Simulation summary

Compound & Space group & Case & Method & Remark & Result \\
\hline
Y24Cu7CrO48 & P-1 & - & r²SCAN+U & - & bulk modulus 150 GPa \\
CaMgF4 & P21/c & - & r²SCAN & - & magnetic moment per atom 0.00 μB/atom \\
orthorhombic CaMgTi$_{2}$O$_{6}$ & Pmc2$_{1}$, No. 26 & - & r²SCAN & - & volume 10.6 Å³/atom \\
tetragonal ZrCuZn$_{5}$ (112) surface & P4/mmm, No. 123 & - & r²SCAN & - & electron work function 4.03 eV \\
cubic Zr$_{3}$SnO$_{8}$ & P-43m, No. 215 & - & r²SCAN & - & ΔE$_{f}$ -3.23 eV atom⁻¹ \\
tetragonal Cu$_{8}$Sn (301) surface & I4/mmm, No. 139 & slab: large & BEEF-vdW, on RPBE's structures & relaxed again to a volume 8% larger than its try's & energy of adsorption E$_{ad}$ of hydrogen at the BEEF-vdW level -0.06 eV \\
rhombohedral LaYO$_{2}$ & R-3m, No. 166 & - & r²SCAN & - & density ρ 5.13 g/cc; decomposition energy ΔE$_{d}$ (compound minus competing phases) 132 meV per atom; Fermi-level density of states 0.15 per eV per atom \\
orthorhombic Ni$_{2}$Si$_{3}$ & Pnma, No. 62 & - & r²SCAN & - & density ρ 5.18 g/cc; decomposition energy ΔE$_{d}$ (compound minus competing phases) 152 meV per atom; cohesive energy (E$_{coh}$) 4.91 eV atom⁻¹; Fermi-level density of states 0.16 per eV per atom \\